Relaxed structures from a DFT study of V on Si's site near the interface of SiO2 on the polar faces of 4H-SiC

They can include metastable forms and reference structures, such as a clean host or a free molecule. Learned potentials proposed many of the starting structures, and made any amorphous part.

A periodic cell (C91H8O63Si119V, charge -3), relaxed in r2SCAN:
282
Lattice="11.0972 0 0 -0.4268 11.089 0 -0.8096 0.6209 25.9901" pbc="T T T"
C 4.029 4.628 0.5
C 0.992 5.28 0.636
C 3.124 7.659 0.615
C 4.909 1.642 0.675
C 5.995 6.847 0.702
C 8.292 9.187 0.702
C 10.836 0.178 0.784
C 7.926 1.101 0.759
C 1.859 2.401 0.787
C 9.975 3.088 0.842
C 6.975 3.899 0.824
C 0.165 8.413 0.778
C 5.283 9.837 0.801
C 2.298 10.592 0.767
Si 10.727 6.62 0.911
C 9.015 6.031 1.094
Si 3.594 2.912 1.244
Si 2.724 5.871 1.159
Si 5.696 5.149 1.329
V 7.833 7.312 1.28
Si 7.02 10.365 1.292
Si 1.439 0.695 1.399
Si 6.559 2.201 1.387
Si 0.576 3.621 1.39
Si 4.833 8.098 1.355
Si 1.857 8.848 1.351
Si 9.961 9.56 1.406
Si 4.009 11.057 1.381
Si 9.604 1.403 1.519
Si 8.67 4.334 1.462
C 2.732 5.862 3.117
C 3.598 2.915 3.177
C 5.697 5.127 3.225
C -0.245 6.59 3.193
C 4.846 8.094 3.239
C 1.882 8.825 3.238
C 7.005 10.336 3.216
C 1.446 0.688 3.279
C 6.564 2.163 3.271
C 0.595 3.633 3.269
C 8.695 4.34 3.331
C 7.838 7.354 3.337
C 9.978 9.549 3.28
C 4.008 11.05 3.261
C 9.573 1.402 3.356
Si 2.314 4.15 3.815
Si 4.423 6.36 3.83
Si 1.426 7.072 3.799
Si 9.569 7.788 3.843
Si 6.146 0.441 3.88
Si 3.16 1.196 3.864
Si 0.183 1.921 3.924
Si 8.273 2.641 3.929
Si 5.286 3.409 3.86
Si 10.421 4.905 3.854
Si 7.421 5.634 3.863
Si 6.578 8.576 3.853
Si 3.577 9.315 3.876
Si 0.591 10.038 3.884
Si 8.702 10.759 3.913
C 2.325 4.139 5.739
C 4.438 6.356 5.744
C 1.478 7.084 5.736
C 6.147 0.428 5.777
C 3.165 1.186 5.774
C 0.18 1.911 5.807
C 8.275 2.629 5.808
C 5.294 3.391 5.766
C 10.424 4.865 5.769
C 7.423 5.595 5.777
C 9.583 7.817 5.776
C 6.564 8.585 5.769
C 3.588 9.316 5.775
C 0.606 10.042 5.786
C 8.705 10.762 5.8
Si 1.461 0.679 6.407
Si 9.56 1.4 6.402
Si 6.566 2.146 6.397
Si 3.592 2.908 6.392
Si 0.615 3.649 6.378
Si 8.712 4.372 6.373
Si 5.718 5.125 6.373
Si 2.741 5.863 6.376
Si -0.232 6.592 6.362
Si 7.855 7.337 6.353
Si 4.869 8.079 6.382
Si 1.888 8.8 6.384
Si 9.993 9.53 6.398
Si 6.995 10.286 6.41
Si 4.017 11.034 6.397
C 1.463 0.68 8.305
C 9.563 1.401 8.281
C 6.563 2.138 8.285
C 3.595 2.897 8.298
C 0.626 3.639 8.27
C 8.717 4.367 8.266
C 5.709 5.121 8.266
C 2.741 5.852 8.289
C -0.227 6.59 8.259
C 7.849 7.342 8.251
C 4.868 8.074 8.287
C 1.89 8.805 8.287
C 9.995 9.545 8.294
C 6.998 10.293 8.309
C 4.017 11.03 8.3
Si 9.148 6.121 8.839
Si 7.859 0.929 8.934
Si 4.864 1.661 8.95
Si 1.892 2.412 8.931
Si 10.021 3.121 8.868
Si 6.982 3.871 8.856
Si 4.016 4.621 8.925
Si 1.035 5.357 8.919
Si 6.151 6.842 8.898
Si 3.17 7.575 8.923
Si 0.182 8.309 8.906
Si 8.282 9.053 8.91
Si 5.292 9.793 8.932
Si 2.313 10.53 8.922
Si -0.68 11.272 8.919
C 10.035 3.105 10.736
C 6.975 3.858 10.715
C 9.146 6.121 10.697
C 7.866 0.933 10.85
C 1.895 2.416 10.84
C 4.021 4.618 10.836
C 1.035 5.349 10.838
C 6.153 6.837 10.804
C 3.176 7.575 10.838
C 0.182 8.302 10.802
C 8.282 9.054 10.809
C 5.295 9.792 10.843
C 2.312 10.53 10.818
C -0.681 11.277 10.813
C 4.866 1.654 10.877
Si 8.719 4.362 11.14
Si 1.458 0.682 11.42
Si 5.758 5.095 11.409
Si -0.278 6.571 11.412
Si 7.875 7.304 11.405
Si 1.88 8.805 11.429
Si 10.001 9.545 11.407
Si 7.011 10.285 11.448
Si 9.582 1.437 11.472
Si 6.588 2.177 11.47
Si 3.592 2.906 11.505
Si 0.587 3.622 11.474
Si 2.748 5.848 11.464
Si 4.888 8.065 11.472
Si 4.005 11.006 11.485
C 8.729 4.34 12.871
C 1.471 0.675 13.283
C 5.804 5.081 13.292
C -0.295 6.538 13.315
C 7.893 7.275 13.303
C 1.869 8.794 13.313
C 10.007 9.565 13.285
C 7.016 10.277 13.342
C 6.606 2.175 13.407
C 0.556 3.626 13.429
C 2.772 5.859 13.377
C 4.909 8.055 13.423
C 4.013 10.979 13.415
C 9.579 1.455 13.45
C 3.572 2.921 13.473
Si 7.622 5.447 13.841
Si 9.588 7.817 13.848
Si 8.346 2.872 13.931
Si 10.195 4.8 13.899
Si 4.543 6.298 13.934
Si 1.406 7.069 13.912
Si 0.609 10.045 13.894
Si 8.722 10.783 13.947
Si 6.167 0.422 13.965
Si 3.156 1.149 13.964
Si 0.218 1.875 13.994
Si 5.335 3.412 13.964
Si 2.241 4.19 14.046
Si 6.655 8.524 13.974
Si 3.55 9.215 14.039
C 8.716 4.412 15.195
H 1.249 7.139 15.361
O 9.535 7.946 15.491
O 0.67 10.206 15.55
O 6.072 0.376 15.587
O 2.959 1.026 15.604
O 5.486 3.618 15.612
O 4.764 6.166 15.576
O 6.977 8.562 15.618
O 8.727 10.516 15.587
O 0.426 1.657 15.67
O 2.031 4.452 15.678
O 3.329 8.941 15.67
Si 8.479 8.999 16.137
Si 1.532 0.544 16.22
H 8.697 4.454 16.281
Si 5.186 4.916 16.525
Si 6.237 0.695 17.136
H 10.399 1.706 17.064
Si 2.409 5.12 17.103
O 2.426 6.738 17.118
Si 3.08 8.227 17.114
O 7.458 1.728 17.329
O 3.895 4.589 17.451
O 4.897 1.415 17.706
O 6.288 5.275 17.655
O 8.74 8.934 17.711
O 4.542 8.139 17.795
O 1.23 11.494 17.824
O 10.031 1.494 17.937
O 6.082 10.365 17.887
O 2.103 9.092 18.078
O 1.503 4.547 18.318
Si 8.623 2.107 18.381
O 8.72 3.732 18.489
Si 5.573 9.026 18.649
O 8.949 6.445 18.692
Si 8.391 7.953 18.939
Si 1.477 10.317 18.932
Si 4.575 2.174 19.099
O 6.778 8.03 19.068
O 3.006 2.53 19.191
Si 5.9 5.004 19.246
O 5.5 3.446 19.38
Si 8.72 5.028 19.463
Si 1.916 3.634 19.607
O 0.053 10.006 19.617
H 4.863 5.897 19.749
O 8.2 1.416 19.783
O 4.829 9.513 19.985
O 0.563 2.923 20.145
O 7.249 5.174 20.129
O 4.991 1.125 20.243
O 2.497 10.664 20.166
O 9.062 8.546 20.269
O 9.844 4.796 20.586
Si 4.054 10.747 20.664
O 2.54 4.536 20.821
Si -0.982 9.645 20.81
Si 8.695 1.127 21.295
Si -0.458 3.55 21.257
O 9.264 10.927 21.317
O 1.312 6.682 21.61
O 9.585 2.424 21.717
O -0.142 8.947 22.001
Si 1.773 5.195 22.104
O 7.353 0.924 22.197
O 4.508 10.683 22.206
O 0.51 4.179 22.404
Si 0.372 7.55 22.628
O -0.844 6.513 22.905
Si 5.627 11.504 23.074
O 2.608 5.421 23.453
O 5.231 1.531 23.863
O 1.258 7.843 23.949
O 8.837 4.628 24.205
O 6.153 10.558 24.238
O 9.722 2.145 24.345
O 4.216 3.698 24.263
O 5.063 6.032 24.296
O 3.973 8.28 24.254
O 2.292 10.13 24.311
O 8.698 10.479 24.313
O -0.025 11.382 24.331
O 2.65 1.604 24.37
Si 9.887 5.915 24.372
O 6.757 8.196 24.44
Si 3.707 5.162 24.631
Si 4.103 2.205 24.793
Si 2.454 8.585 24.761
Si 10.029 0.641 24.917
Si 5.304 7.535 24.875
Si 7.357 9.7 24.885
Si 1.473 11.366 24.922
Si 8.772 3.242 25.106
O 0.133 5.404 25.207
O 9.512 7.24 25.161
O 7.419 2.222 25.344
H 0.966 3.038 25.684
H 6.227 4.513 25.722
H -0.626 9.179 25.683
H 4.445 10.463 25.698

A periodic cell (C91H8O63Si119V, charge -2, net moment 1 μB), relaxed in r2SCAN:
282
Lattice="11.0972 0 0 -0.4268 11.089 0 -0.8096 0.6209 25.9901" pbc="T T T"
C 4.032 4.627 0.502
C 0.998 5.279 0.634
C 3.125 7.659 0.618
C 4.912 1.642 0.679
C 5.987 6.847 0.701
C 8.293 9.199 0.698
C 10.84 0.178 0.784
C 7.929 1.102 0.765
C 1.863 2.401 0.79
C 9.98 3.084 0.845
C 6.981 3.901 0.829
C 0.166 8.411 0.779
C 5.285 9.838 0.802
C 2.299 10.591 0.769
Si 10.731 6.616 0.887
C 9.036 6.022 1.109
Si 3.597 2.912 1.242
Si 2.727 5.87 1.156
Si 5.696 5.148 1.323
V 7.836 7.314 1.269
Si 7.021 10.368 1.29
Si 1.441 0.694 1.397
Si 6.562 2.202 1.387
Si 0.579 3.621 1.389
Si 4.832 8.101 1.352
Si 1.858 8.846 1.351
Si 9.963 9.563 1.399
Si 4.011 11.056 1.38
Si 9.608 1.401 1.52
Si 8.68 4.329 1.464
C 2.735 5.861 3.122
C 3.6 2.914 3.18
C 5.702 5.127 3.226
C -0.239 6.588 3.215
C 4.847 8.094 3.241
C 1.884 8.824 3.242
C 7.007 10.335 3.218
C 1.448 0.686 3.281
C 6.567 2.162 3.275
C 0.597 3.633 3.272
C 8.699 4.334 3.338
C 7.843 7.348 3.345
C 9.979 9.546 3.279
C 4.009 11.049 3.263
C 9.576 1.399 3.36
Si 2.316 4.149 3.814
Si 4.423 6.36 3.827
Si 1.428 7.072 3.801
Si 9.575 7.784 3.847
Si 6.58 8.576 3.847
Si 6.147 0.44 3.879
Si 3.162 1.195 3.864
Si 0.186 1.921 3.923
Si 8.275 2.639 3.929
Si 5.288 3.407 3.859
Si 10.424 4.904 3.856
Si 7.428 5.627 3.866
Si 3.577 9.315 3.875
Si 0.593 10.037 3.883
Si 8.705 10.758 3.911
C 2.324 4.14 5.743
C 4.436 6.356 5.746
C 1.479 7.085 5.744
C 6.145 0.428 5.78
C 3.164 1.186 5.777
C 0.18 1.91 5.81
C 8.274 2.628 5.813
C 5.292 3.391 5.769
C 10.423 4.863 5.775
C 7.419 5.596 5.782
C 9.579 7.819 5.781
C 6.56 8.586 5.769
C 3.584 9.317 5.779
C 0.604 10.042 5.789
C 8.703 10.762 5.802
Si 7.853 7.339 6.348
Si 1.46 0.679 6.405
Si 9.56 1.399 6.399
Si 6.563 2.146 6.394
Si 3.591 2.908 6.39
Si 0.615 3.648 6.375
Si 8.712 4.371 6.375
Si 5.714 5.124 6.37
Si 2.741 5.863 6.375
Si -0.232 6.592 6.358
Si 4.865 8.081 6.378
Si 1.885 8.801 6.385
Si 9.993 9.531 6.397
Si 6.993 10.286 6.407
Si 4.014 11.036 6.397
C 1.462 0.679 8.308
C 9.563 1.399 8.281
C 6.562 2.136 8.286
C 3.595 2.896 8.302
C 0.628 3.638 8.271
C 8.717 4.365 8.271
C 5.708 5.121 8.267
C 2.742 5.851 8.293
C -0.227 6.59 8.259
C 7.848 7.342 8.25
C 4.867 8.073 8.286
C 1.889 8.805 8.293
C 9.996 9.545 8.299
C 6.998 10.292 8.31
C 4.016 11.03 8.306
Si 6.978 3.869 8.848
Si 9.148 6.124 8.831
Si 7.859 0.927 8.927
Si 4.864 1.661 8.947
Si 1.892 2.411 8.929
Si 10.024 3.116 8.859
Si 4.016 4.62 8.924
Si 1.035 5.357 8.913
Si 6.151 6.842 8.893
Si 3.17 7.574 8.921
Si 0.181 8.307 8.905
Si 8.283 9.052 8.908
Si 5.292 9.792 8.929
Si 2.313 10.529 8.921
Si -0.68 11.272 8.917
C 10.039 3.101 10.73
C 6.971 3.855 10.708
C 9.149 6.125 10.692
C 7.865 0.929 10.847
C 1.893 2.415 10.846
C 4.023 4.616 10.842
C 1.038 5.349 10.836
C 6.153 6.837 10.802
C 3.178 7.574 10.838
C 0.18 8.301 10.809
C 8.284 9.05 10.813
C 5.296 9.79 10.843
C 2.312 10.529 10.819
C -0.681 11.279 10.819
C 4.865 1.657 10.886
Si 8.72 4.361 11.115
Si 1.459 0.681 11.421
Si 5.757 5.099 11.401
Si -0.271 6.567 11.407
Si 7.869 7.305 11.398
Si 1.883 8.804 11.43
Si 10 9.547 11.409
Si 7.01 10.283 11.448
Si 9.575 1.431 11.465
Si 6.592 2.17 11.463
Si 3.587 2.907 11.508
Si 0.591 3.628 11.465
Si 2.75 5.85 11.465
Si 4.888 8.065 11.471
Si 4.007 11.003 11.487
C 8.727 4.341 12.844
C 1.466 0.68 13.284
C 5.803 5.083 13.289
C -0.297 6.536 13.317
C 7.889 7.273 13.302
C 1.867 8.799 13.312
C 10.005 9.56 13.286
C 7.014 10.277 13.34
C 6.608 2.177 13.406
C 0.554 3.629 13.429
C 2.771 5.863 13.379
C 4.907 8.057 13.422
C 4.009 10.982 13.415
C 9.573 1.454 13.456
C 3.572 2.923 13.478
Si 7.625 5.441 13.815
Si 8.344 2.882 13.902
Si 10.184 4.796 13.869
Si 4.543 6.302 13.937
Si 1.408 7.075 13.912
Si 9.585 7.816 13.864
Si 0.607 10.046 13.9
Si 8.718 10.777 13.95
Si 6.163 0.421 13.967
Si 3.154 1.149 13.973
Si 0.216 1.877 14.008
Si 5.336 3.414 13.978
Si 6.65 8.527 13.976
Si 3.547 9.218 14.044
Si 2.239 4.196 14.051
C 8.707 4.411 15.169
H 1.246 7.15 15.36
O 9.528 7.942 15.499
O 6.077 0.38 15.585
O 2.954 1.027 15.608
O 5.5 3.627 15.615
O 4.783 6.171 15.571
O 6.974 8.558 15.614
O 0.662 10.212 15.55
O 8.72 10.513 15.587
O 0.426 1.663 15.673
O 1.997 4.472 15.673
O 3.325 8.94 15.668
Si 8.472 9 16.148
Si 1.528 0.545 16.232
H 8.686 4.45 16.255
Si 5.184 4.922 16.535
Si 6.244 0.695 17.14
H 10.416 1.736 17.09
Si 2.395 5.126 17.107
O 2.424 6.743 17.11
Si 3.078 8.232 17.12
O 7.473 1.723 17.315
O 3.881 4.584 17.43
O 4.905 1.417 17.703
O 6.281 5.283 17.662
O 8.734 8.934 17.718
O 4.542 8.141 17.791
O 1.224 11.495 17.83
O 10.036 1.499 17.949
O 6.086 10.36 17.881
O 2.1 9.099 18.076
O 1.495 4.55 18.319
Si 8.623 2.11 18.384
O 8.714 3.737 18.475
O 8.945 6.445 18.688
Si 5.572 9.026 18.653
Si 8.387 7.949 18.949
Si 1.471 10.317 18.942
Si 4.572 2.175 19.097
O 6.773 8.028 19.071
O 3.004 2.534 19.175
Si 5.901 5.006 19.257
O 5.497 3.449 19.372
Si 8.722 5.026 19.461
Si 1.914 3.632 19.608
O 0.045 10.001 19.617
O 8.192 1.421 19.783
H 4.861 5.897 19.757
O 4.822 9.518 19.981
O 0.565 2.917 20.145
O 7.253 5.171 20.132
O 4.984 1.127 20.242
O 2.49 10.666 20.172
O 9.059 8.54 20.276
O 9.849 4.79 20.577
Si 4.048 10.75 20.667
O 2.542 4.534 20.819
Si -0.986 9.643 20.816
Si 8.691 1.127 21.295
Si -0.456 3.545 21.256
O 9.258 10.926 21.314
O 1.317 6.682 21.611
O 9.585 2.423 21.715
O -0.142 8.946 22.004
Si 1.775 5.193 22.103
O 7.349 0.924 22.197
O 4.504 10.684 22.207
O 0.511 4.177 22.402
Si 0.375 7.549 22.627
O -0.839 6.508 22.901
Si 5.626 11.502 23.075
O 2.609 5.416 23.454
O 5.234 1.527 23.871
O 1.259 7.84 23.951
O 8.837 4.626 24.209
O 6.152 10.551 24.234
O 9.724 2.145 24.346
O 4.224 3.698 24.269
O 5.066 6.032 24.296
O 3.976 8.282 24.256
O 2.294 10.13 24.314
O 8.701 10.48 24.309
O -0.022 11.382 24.332
O 2.651 1.606 24.375
Si 9.892 5.91 24.366
O 6.764 8.191 24.456
Si 3.711 5.161 24.628
Si 4.105 2.204 24.795
Si 2.456 8.584 24.759
Si 10.031 0.641 24.913
Si 5.304 7.534 24.875
Si 7.361 9.703 24.883
Si 1.475 11.367 24.921
Si 8.774 3.239 25.107
O 0.137 5.399 25.206
O 9.516 7.238 25.153
O 7.422 2.218 25.35
H 0.971 3.038 25.687
H 6.234 4.514 25.727
H -0.62 9.181 25.683
H 4.447 10.464 25.699

A periodic cell (C91H8O63Si119V, charge -2, net moment 1 μB), relaxed in r2SCAN:
282
Lattice="11.0972 0 0 -0.4268 11.089 0 -0.8096 0.6209 25.9901" pbc="T T T"
C 4.062 4.608 0.496
C 4.939 1.632 0.644
C 3.154 7.635 0.614
C 7.957 1.064 0.746
C 1.017 5.288 0.72
C 6.017 6.831 0.658
C 8.303 9.17 0.662
C 10.876 0.108 0.757
C 1.897 2.373 0.761
C 10.035 3.019 0.776
C 7.037 3.899 0.775
C 9.29 5.959 0.767
C 0.176 8.286 0.801
C 5.308 9.819 0.784
C 2.324 10.56 0.755
Si 3.631 2.892 1.231
Si 2.777 5.849 1.159
Si 6.6 2.191 1.348
Si 5.731 5.134 1.293
V 7.884 7.287 1.254
Si 4.869 8.082 1.332
Si 1.886 8.817 1.333
Si 7.041 10.337 1.278
Si 1.467 0.66 1.377
Si 0.617 3.572 1.378
Si 8.76 4.298 1.375
Si -0.204 6.566 1.423
Si 9.975 9.504 1.377
Si 4.04 11.041 1.359
Si 9.645 1.348 1.49
C 2.763 5.842 3.12
C 6.597 2.151 3.236
C 3.626 2.896 3.161
C 5.734 5.109 3.197
C 4.88 8.074 3.22
C 1.908 8.804 3.226
C 7.036 10.313 3.2
C 4.039 11.036 3.24
C 1.475 0.665 3.259
C 9.608 1.382 3.327
C 0.625 3.606 3.257
C 8.744 4.35 3.255
C -0.214 6.567 3.282
C 7.884 7.318 3.322
C 10.005 9.52 3.263
Si 5.317 3.39 3.839
Si 2.347 4.125 3.814
Si 4.461 6.342 3.82
Si 1.501 7.067 3.843
Si 6.61 8.556 3.833
Si 6.179 0.427 3.861
Si 3.19 1.177 3.852
Si 0.215 1.892 3.914
Si 8.306 2.631 3.883
Si 10.449 4.844 3.882
Si 7.45 5.607 3.853
Si 9.573 7.796 3.888
Si 3.613 9.302 3.861
Si 0.619 10.022 3.876
Si 8.729 10.745 3.898
C 5.318 3.377 5.745
C 2.349 4.123 5.732
C 4.462 6.34 5.731
C 1.501 7.07 5.744
C 6.173 0.418 5.756
C 3.189 1.171 5.759
C 0.206 1.895 5.793
C 8.304 2.627 5.769
C 10.448 4.847 5.768
C 7.447 5.58 5.758
C 9.604 7.806 5.784
C 6.588 8.57 5.75
C 3.611 9.302 5.759
C 0.629 10.028 5.775
C 8.73 10.751 5.784
Si 1.487 0.667 6.401
Si 9.583 1.392 6.388
Si 6.593 2.136 6.379
Si 3.618 2.891 6.384
Si 0.644 3.628 6.38
Si 8.732 4.357 6.373
Si 5.739 5.108 6.365
Si 2.77 5.843 6.379
Si -0.209 6.576 6.375
Si 7.871 7.323 6.355
Si 4.892 8.067 6.374
Si 1.913 8.795 6.386
Si 10.018 9.527 6.401
Si 7.018 10.275 6.398
Si 4.042 11.023 6.387
C 7.868 7.331 8.243
C 1.485 0.67 8.293
C 9.583 1.394 8.265
C 6.588 2.129 8.266
C 3.618 2.887 8.286
C 0.648 3.628 8.264
C 8.738 4.356 8.254
C 5.732 5.111 8.254
C 2.764 5.841 8.282
C -0.206 6.579 8.256
C 4.89 8.064 8.274
C 1.912 8.796 8.28
C 10.016 9.537 8.287
C 7.019 10.283 8.293
C 4.04 11.021 8.288
Si 9.166 6.111 8.838
Si 7.88 0.919 8.923
Si 4.887 1.652 8.941
Si 1.916 2.401 8.926
Si 10.041 3.111 8.863
Si 7.002 3.86 8.85
Si 4.038 4.61 8.922
Si 1.058 5.346 8.917
Si 6.171 6.831 8.895
Si 3.193 7.565 8.919
Si 0.203 8.302 8.905
Si 8.301 9.046 8.906
Si 5.314 9.784 8.924
Si 2.336 10.523 8.917
Si -0.659 11.266 8.912
C 10.051 3.102 10.727
C 6.994 3.852 10.705
C 9.164 6.116 10.691
C 7.883 0.927 10.837
C 1.914 2.41 10.832
C 4.039 4.612 10.828
C 1.054 5.344 10.83
C 6.171 6.831 10.797
C 3.195 7.569 10.83
C 0.2 8.297 10.795
C 8.299 9.049 10.801
C 5.314 9.785 10.833
C 2.331 10.525 10.809
C -0.662 11.274 10.802
C 4.885 1.649 10.868
Si 8.735 4.357 11.143
Si 1.475 0.678 11.414
Si 5.776 5.088 11.406
Si -0.26 6.565 11.411
Si 7.892 7.3 11.404
Si 1.899 8.8 11.424
Si 10.017 9.542 11.402
Si 7.027 10.282 11.445
Si 9.597 1.432 11.465
Si 6.607 2.172 11.466
Si 3.609 2.901 11.502
Si 0.604 3.619 11.47
Si 2.766 5.843 11.46
Si 4.906 8.06 11.469
Si 4.025 11 11.48
C 8.739 4.341 12.873
C 1.484 0.674 13.275
C 5.815 5.079 13.285
C -0.283 6.538 13.31
C 7.907 7.276 13.297
C 1.881 8.794 13.304
C 10.02 9.564 13.276
C 7.026 10.281 13.339
C 9.592 1.454 13.435
C 6.62 2.177 13.397
C 0.57 3.624 13.419
C 2.784 5.858 13.371
C 4.922 8.054 13.418
C 4.024 10.979 13.407
C 3.584 2.918 13.468
Si 9.6 7.818 13.848
Si 8.359 2.87 13.933
Si 10.207 4.798 13.899
Si 7.632 5.448 13.851
Si 4.555 6.296 13.931
Si 1.418 7.07 13.906
Si 0.62 10.045 13.891
Si 8.735 10.785 13.938
Si 6.174 0.43 13.967
Si 3.167 1.147 13.964
Si 0.229 1.874 13.987
Si 5.348 3.412 13.96
Si 2.25 4.19 14.046
Si 6.668 8.525 13.973
Si 3.56 9.216 14.034
C 8.731 4.409 15.197
H 1.262 7.144 15.354
O 9.544 7.955 15.488
O 0.676 10.21 15.544
O 6.053 0.418 15.589
O 2.963 1.026 15.602
O 5.493 3.618 15.606
O 4.766 6.163 15.572
O 6.988 8.574 15.614
O 8.739 10.528 15.576
O 0.431 1.66 15.66
O 2.024 4.463 15.675
O 3.328 8.947 15.66
Si 8.491 9.014 16.133
Si 1.533 0.548 16.219
H 8.715 4.453 16.283
Si 5.186 4.912 16.523
Si 6.212 0.749 17.141
H 10.386 1.743 17.055
Si 2.408 5.128 17.104
O 2.437 6.746 17.113
Si 3.076 8.242 17.109
O 7.434 1.787 17.321
O 3.89 4.578 17.442
O 4.873 1.467 17.729
O 6.279 5.278 17.657
O 8.751 8.965 17.707
O 4.538 8.172 17.787
O 1.222 11.506 17.825
O 10.013 1.54 17.926
O 6.063 10.414 17.883
O 2.09 9.102 18.07
O 1.5 4.579 18.33
Si 8.605 2.152 18.372
O 8.718 3.773 18.523
Si 5.567 9.065 18.637
O 8.942 6.484 18.699
Si 8.384 7.992 18.936
Si 1.469 10.325 18.932
O 6.771 8.069 19.048
Si 4.551 2.216 19.131
Si 5.879 5.037 19.249
O 2.987 2.592 19.273
O 5.484 3.482 19.418
Si 8.697 5.078 19.483
Si 1.882 3.699 19.65
O 0.052 10.014 19.634
H 4.834 5.936 19.727
O 8.172 1.442 19.762
O 4.828 9.539 19.98
O 7.223 5.23 20.136
O 0.523 2.997 20.187
O 2.489 10.675 20.164
O 4.97 1.151 20.262
O 9.036 8.59 20.274
O 9.803 4.874 20.636
Si 4.044 10.764 20.662
Si 10.088 9.69 20.813
O 2.448 4.637 20.873
Si 8.667 1.167 21.271
Si -0.517 3.607 21.289
O 9.255 10.988 21.302
O 9.52 2.479 21.711
O 1.093 6.702 21.727
O -0.222 9.012 22.052
O 7.333 0.944 22.178
Si 1.67 5.247 22.17
O 4.498 10.684 22.208
O 0.419 4.222 22.479
Si 0.221 7.627 22.739
Si 5.613 11.529 23.051
O 10.016 6.747 23.159
O 2.535 5.498 23.505
O 5.22 1.574 23.822
O 1.152 7.924 24.026
O 8.894 4.418 24.07
O 4.115 3.695 24.209
O 3.923 8.19 24.205
O 6.157 10.631 24.247
O 9.766 2.001 24.298
O 5.072 5.993 24.271
O 2.391 10.124 24.324
O 8.721 10.367 24.279
O 0.011 11.229 24.323
O 2.626 1.585 24.362
Si 9.65 5.836 24.445
O 6.68 8.24 24.359
Si 3.688 5.17 24.612
Si 4.08 2.206 24.757
Si 5.282 7.512 24.83
Si 2.448 8.568 24.76
Si 7.323 9.702 24.85
Si 1.505 11.321 24.909
Si 9.639 11.602 24.885
Si 8.819 3.099 25.046
O 7.452 2.138 25.322
O -0.041 5.644 25.273
O 8.604 6.717 25.303
H 1.004 3.007 25.656
H 6.259 4.508 25.67
H -0.658 8.86 25.696
H 4.474 10.449 25.681
